Simulation summary

formula; space group; case; functional; remark; result
ZnInGaO4; R3m; substitutional P on the In site (P_{In}), ordered cell, defect charge +2; r2SCAN + T-matrix; "not checked against measurements; the defect's scattering is probably a little low; a charged defect's resonance can depend on the cell's size; the real, disordered material conducts heat much less well"; lowest resonant phonon-scattering frequency (sharp or broad, from the scattering phase shifts) 2.4 THz
zincite (ZnO); -; defect pair of substitutional N on the O site and a Li interstitial defect (N_{O}–Li_{i}), charge +1, spin 1/2, about Cs symmetry, nucleus: O with 4 Zn at 1.94 to 2.01 Å, 3.24 Å from the atom with the most spin, mean of 2 alike; HSE; -; "principal ¹⁷O hyperfine value (smallest in size) 0.38 MHz; principal ¹⁷O hyperfine value (middle in size) 0.44 MHz; principal ¹⁷O hyperfine value (largest in size) -16.9 MHz; core-polarization part of the isotropic ¹⁷O hyperfine coupling 4.83 MHz"
splitting of CHCHNCH* into CHCHN* and CH* on the NiAl(100) surface with aluminum as the outermost layer; -; -; r2SCAN+rVV10//rev-vdW-DF2; the same calculation in rev-vdW-DF2 missed its lab check; activation barrier from the adsorbed reactant 0.66 eV
(10-14) MgCl2; -; ligand transfer Cl* + Htfac → tfac* + HCl (tfac = trifluoroacetylacetonate), which hands tfac to a top Mg atom (originally bonded to 5 Cl), periodic surface cell, 1.56 nm² in area; rev-vdW-DF2//r2SCAN+rVV10; "r2SCAN+rVV10 missed its lab check on barriers; a higher saddle may lie on the way; a lower path may exist; the saddle may be that of another motion"; "activation barrier (from the adsorbed state) 1.18 eV; transition-state energy (relative to the separated reactants) 0.28 eV; reverse barrier (from the adsorbed products) 0.11 eV"
ordered Ga0.25Al0.75P; P-43m; substitutional Zr on the Ga site (Zr_{Ga}), alloy with ordered site occupancies; DD-RSH-CAM; this method missed its lab check on levels; "zero phonon line (hole capture at charge 0) 1.79 eV; relaxation energy (hole capture at charge 0) 0.14 eV; mean phonon energy (hole capture at charge 0) 47 meV; lower bound on the Huang Rhys factor (hole capture at charge 0) 2.9; classical barrier to nonradiative capture (hole capture at charge 0) 5.00 eV; emission peak if radiative (hole capture at charge 0) 1.65 eV"
W; Im-3m; substitutional Ir on the W site at the 1/2⟨111⟩ 71° mixed dislocation, b = 1/2⟨111⟩, line direction ⟨111⟩, slip plane (110), defect spacing of 8.2 Å along the line; GGA-PBEsol; -; "distance from Ir to its nearest atom (in the bulk) 2.75 Å; Löwdin charge of Ir (in the bulk) 0.31 e"
reaction Ru(tmm)* → Ru* + tmm* on Al/Ru-terminated RuAl(110); -; tmm: trimethylenemethane; harmonic transition-state theory on rev-vdW-DF2; this method missed its lab check on barriers; "log10 of the forward rate constant in s⁻¹ (200 °C) 3.6; log10 of the forward rate constant in s⁻¹ (300 °C) 5.2; log10 of the forward rate constant in s⁻¹ (400 °C) 6.4; log10 of the backward rate constant in s⁻¹ (300 °C, per site at unit coverages) 8.8"
gaseous CF2ClCF2Cl; -; name: 1,2-dichlorotetrafluoroethane; G0W0@ωB97X-D3(BJ)//ωB97X-D3(BJ); not checked against measurements; "binding energy of occupied level 15 (counted from the highest, with levels of like energy grouped) 20.9 eV; binding energy of occupied level 16 (counted from the highest, with levels of like energy grouped) 21.1 eV; binding energy of occupied level 17 (counted from the highest, with levels of like energy grouped) 22.7 eV; binding energy of occupied level 18 (counted from the highest, with levels of like energy grouped) 24.6 eV; binding energy of occupied level 19 (counted from the highest, with levels of like energy grouped) 27.3 eV; binding energy of occupied level 20 (counted from the highest, with levels of like energy grouped) 27.7 eV"
Y-doped polar orthorhombic HfO2 (Pca2₁) with Y on 6.25% of cation sites and charge-compensating vacancies on 1.56% of O sites; -; Hf30Y2O63 SQS (one configuration), (111) film strained biaxially by +1%, collective polarization reversal with role reversal of polar and spacer layers; r2SCAN+rVV10; "this method missed its lab check; another path to the same state is lower; real films switch at far lower fields"; "intrinsic coercive field from the path's steepest slope (forward) 16.7 MV/cm; intrinsic coercive field from the path's steepest slope (backward) 13.9 MV/cm"
a free-standing (0001) film of 7 cation layers cut from wurtzite (P63mc) GaN; -; 2×2 cell, with 3 × (OH⁻ added on the positive face and H⁺ added on the negative face) per 35 Å² cell; r2SCAN+rVV10; "not checked against measurements; sensitive to the arrangement of H; the k-mesh can miss a band edge"; "ionisation energy (polarization's positive face) 5.13 eV; ionisation energy (polarization's negative face) 4.17 eV; electron affinity (polarization's positive face) 2.92 eV; electron affinity (polarization's negative face) 1.96 eV; theoretical band gap (counting any surface states) 2.20 eV"
surface-hydroxylated (111)-oriented MgO with 13.1 OH/nm² in bridging positions, modified by adsorption of 1.1 HCl/nm²; -; reaction HCl(g) → HCl(surface, split or whole), periodic surface cell, 0.92 nm² in area; RPBE//r2SCAN+rVV10; not checked against measurements; mean reaction energy (from zero up to this coverage) -0.67 eV
aqueous conversion of [Mn(C2H8N2)(OH)(H2O)2]⁺ (distorted trigonal bipyramidal, sextet, ligand bound by 2 amine N) to [Mn(C2H8N2)(OH)(H2O)]⁺ (tetrahedral, sextet, ligand bound by 2 amine N); -; "balanced by liquid water; ligand, in any protonation state: ethylenediamine"; PBE0-D3(BJ)/SMD//B3LYP-D4 with no outer waters; not checked against measurements; standard Gibbs energy change at 25 °C 4.3 kJ/mol
Al3Li; Pm-3m; one excess Al atom, on a Li site, having kicked out the Li atom; PBEsol + dilute-defect thermodynamics; "not checked against measurements; defects are too plentiful for the dilute model"; effective formation energy at low temperature (stoichiometric crystal) 2.18 eV
amorphous In-Zn-O with In:Zn = 1:3; -; "Zn atom (bonded to 4 O; 3.87 Å from the defect) at an O vacancy with one H 2.4 Å away (charge -1; as H on metal; the missing O was bonded to 1 In and 3 Zn; the metals nearest to the vacant site are In at 1.7 Å, Zn at 1.8 Å, Zn at 2.0 Å, Zn at 2.3 Å and In at 3.3 Å)"; LAK on r2SCAN geometries; "such values missed their lab check; a learned potential made the glass; it may ionize in a larger cell; metals trap two of the electrons, and in HSE06 such forms are almost never as stable as charge +1"; quadrupole coupling C_Q of ⁶⁷Zn 15.4 MHz
α-cristobalite SiO2(101) with 4.9 single silanols per nm²; -; "band of the Si-O stretch of OH bonded to Si (mixed with the bend of OH bonded to Si; motion of the slab's own bonds; the 3rd highest in wavenumber of 3 such; one mode per cell) at the reacting site after the step O-H* + SiPh(OMe)3 → O-SiPh(OMe)2* + MeOH, 1.6 nm² cell"; GGA-PBEsol; "not checked against measurements; another conformer than in r2SCAN+rVV10; the product may have lower forms"; infrared intensity (per cell, field normal to the surface) 54 km/mol
Ni(CO)3 adsorbed on Si-terminated NiSi2(111) precovered with 15.6 Ni per nm²; -; 1.15 nm² cell; RPBE//rev-vdW-DF2; "the same calculation in rev-vdW-DF2 missed its lab check on clean surfaces; it binds differently on the clean surface"; change in adsorption energy from the clean surface (positive if weaker) -1.65 eV